[harmonic transition-state theory on rev-vdW-DF2] the reaction Ir(EtCp)* + O* → Ir(cyclo[C(CHCH3)CHCHCHCH])* + OH* on Ir(111) (remark: this method missed its lab check on barriers): log10 of the forward rate constant in s⁻¹ at 200 °C, per site at unit coverages = 1.4, log10 of the forward rate constant in s⁻¹ at 300 °C, per site at unit coverages = 3.4, log10 of the forward rate constant in s⁻¹ at 400 °C, per site at unit coverages = 4.8, log10 of the reverse rate constant in s⁻¹ at 300 °C, per site at unit coverages = 7.6
[TASK on r²SCAN geometries] Si3Ge (P-4m2) with In on 0.694% of the Si sites (2.5×10²⁰ cm⁻³), ordered alloy, periodic array of neutral dopants, site beside 2 Si and 2 Ge, at the undoped r2SCAN lattice, site symmetry mm2, no spin-orbit coupling (remark: not checked against measurements; another form is close in energy, and other methods may prefer it): VBM shift upon doping, with host-core alignment = 0.103 eV, band-unfolding weight of the VBM state = 81 %, proportion of the VBM wavefunction residing on In = 4.5 %, ΔEC on doping (host-core aligned) = 0.018 eV, remaining spectral weight at the bottom of the conduction band = 99 %, CBM weight on In = 0.4 %